Q: What does optB88-vdW//rev-vdW-DF2 give for cyclo[CH2CH2CH2CH2CH2CH]* + * → cyclo[CH2CH2CH2CH2CHCH]* + H* on RuAl(110) (Al/Ru-terminated) (remark: the same calculation in rev-vdW-DF2 missed its lab check)?
A: The energy barrier for the surface reaction from the adsorbed initial state is 0.09 eV.